Computed values

HSE06 on r²SCAN geometries predicts that an O atom (bonded to 2 Ga and 1 Zn; 3.67 Å from the defect) at an O vacancy (charge +2; the missing O was bonded to 2 Ga and 1 Zn; nearest metals Zn at 2.1 Å, Ga at 2.4 Å, Ga at 2.6 Å, Ga at 2.9 Å and Ga at 3.2 Å) in amorphous Ga-Zn oxide (Ga:Zn = 5:1) (remark: such values missed their lab check; a learned potential made the glass) has a NQCC C_Q for ¹⁷O of -4.60 MHz.
r²SCAN gives an O atom (bonded to 1 Ga and 3 Zn at 1.84 to 2.26 Å) in amorphous GaZnO_x (Ga/Zn = 1/1) (defect-free, quenched sample 8) (remark: such values missed their lab check; a learned potential made the glass) a NQCC C_Q for ¹⁷O of 3.16 MHz and a ηQ of 0.81.